{"compound": "a-HfO2 (6.7 OH/nm²)", "system": "reaction [C6H5N]H* + HfCp(NMe2)3 → [C6H5N]Hf(C5H5)(NMe2)2* + HNMe2 (HfCp(NMe2)3 = (cyclopentadienyl)tris(dimethylamido)hafnium) at a full inhibitor layer of aniline (bound by aniline + OH* → C6H6N* + H2O; 4.2 per nm²), less one molecule per cell,, 10 Pa gas pressure, 1.19 nm² cell", "method": "transition-state theory on rev-vdW-DF2//r2SCAN+rVV10", "remark": "not checked against measurements; an unconfirmed saddle; one patch of a glass that a learned potential made; with estimated vibrations", "log10[k(250 °C)/s⁻¹] for the adsorbed precursor state reacting": -8.3}
{"compound": "a-Al2O3 (7.2 OH/nm²)", "system": "reaction O-[C3H9Si]* + Mo(NtBu)2(NMe2)2 → O-Mo(NtBu)2(NMe2)* + [C3H9Si]NMe2 (Mo(NtBu)2(NMe2)2 = bis(tert-butylimido)bis(dimethylamido)molybdenum) at a full inhibitor layer of (dimethylamino)trimethylsilane (bound by SiMe3(NMe2) + H* → SiC3H9* + C2H7N; 2.7 per nm²), less one molecule per cell,, 10 Pa gas pressure, 1.11 nm² cell", "method": "transition-state theory on HSE06-D3(BJ)//r2SCAN+rVV10", "remark": "not checked against measurements; crowded by its periodic images; one patch of a glass that a learned potential made; the slab has a lower form; with estimated vibrations", "log10[k(250 °C)/s⁻¹] for the adsorbed precursor state reacting": -7.0}
{"compound": "clean copper (111) surface", "system": "reaction [C5H4N]* + Hf(NMe2)4 → NMe2* + [C5H4N]Hf(NMe2)3* (Hf(NMe2)4 = tetrakis(dimethylamido)hafnium) at a full inhibitor layer of pyridine (bound by pyridine → C5H4N* + ½ H2; 4.7 per nm²), less one molecule per cell,, 10 Pa gas pressure, 1.48 nm² cell", "method": "transition-state theory on optB88-vdW//r2SCAN+rVV10", "remark": "not checked against measurements; from a constrained structure, not a true saddle; with estimated vibrations", "log10[k(250 °C)/s⁻¹] for the adsorbed precursor state reacting": -7.4}
{"compound": "amorphous SiO2 with 4.1 OH per nm²", "system": "reaction O-H* + Ru(cymene)(chd) → O-Ru(chd)(cymene·H)* (Ru(cymene)(chd) = (1,3-cyclohexadiene)(p-cymene)ruthenium) at a full inhibitor layer of acetic acid (bound by AcOH + OH* → C2H3O2* + H2O; 3.4 per nm²), less one molecule per cell,, 1.45 nm² cell, gas at 10 Pa", "method": "transition-state theory on HSE06-D3(BJ)//r2SCAN+rVV10", "remark": "not checked against measurements; an unconfirmed saddle; one patch of a glass that a learned potential made; the slab has a lower form; with estimated vibrations", "log10[k(250 °C)/s⁻¹] for the adsorbed precursor state reacting": -8.9}